formula; space group; case; functional; remark; highest zone-center phonon frequency [cm⁻¹]
rhombohedral Al1 Cu2 Sr2; R-3m; -; DFT-PBEsol; without LO-TO splitting; 328
tetragonal Na4 O5 S1; I4; -; MACE-MPA-0 (machine-learned potential); without LO-TO splitting; 844
YPd2Mg3; P6/mmm; -; DFT-HSE06; without LO-TO splitting; 416
cubic perovskite barium metasilicate; Pm-3m; -; SevenNet-l3i5+D3(BJ) (machine-learned potential); without LO-TO splitting; 496
rhombohedral ordered In0.75Ga0.25As0.25Sb0.75; R3m; -; DFT-PBEsol; without LO-TO splitting; 206
LiNbRuPb; F-43m; -; DFT-r2SCAN; without LO-TO splitting; 389
MnOs6Al5; Cmmm; -; MACE-MPA-0 (machine-learned potential); without LO-TO splitting; 339
hexagonal Ge1 Ru3 Si2 Ti3; P-62m; -; SevenNet-0 (machine-learned potential); without LO-TO splitting; 355
Cd2PbS3; I4/mmm; -; SevenNet-l3i5 (machine-learned potential); without LO-TO splitting; 249
tetragonal Ru8 W1; I4/mmm; -; DFT-PBEsol; without LO-TO splitting; 232
triclinic C9H8BrNO; P-1; 2 GPa; rVV10; without LO-TO splitting; 3151
monoclinic Sn3 Te4; P21/c; -; rVV10; without LO-TO splitting; 145
tetragonal B2 Fe2 Mn1; P4/mbm; -; DFT (LDA); without LO-TO splitting; 703
trigonal Au1 In1 Pd2 Sn4; P-3m1; -; DFT-PBEsol; without LO-TO splitting; 192
monoclinic Ge1 Ir1; C2/m; -; DFT-r2SCAN; without LO-TO splitting; 294
SrPt2SiGe; I4mm; -; DFT-HSE06; without LO-TO splitting; 309
rhombohedral Rh1 Ta2 V3; R-3m; -; SevenNet-0 (machine-learned potential); without LO-TO splitting; 267
Fe4RhPd2Ni; P4/mmm; -; MACE-MPA-0 (machine-learned potential); without LO-TO splitting; 218
orthorhombic Cu1 O8 Si1 Zn5; Immm; -; SevenNet-0 (machine-learned potential); without LO-TO splitting; 587
tetragonal ordered Ba3Mg0.5Hg0.5; I4/mmm; -; DFT-HSE06; without LO-TO splitting; 145
trigonal Cl6 Co1 Cs1 Mn1; P312; -; MACE-MPA-0 (machine-learned potential); without LO-TO splitting; 255
hexagonal ordered Hf0.5Zr0.5; P-6m2; -; DFT-r2SCAN; without LO-TO splitting; 120
tetragonal Ni1 V2; I4/mmm; -; DFT-PBEsol; without LO-TO splitting; 298
trigonal F6 Na1 Rb1 Rh1; P312; -; DFT-HSE06; without LO-TO splitting; 596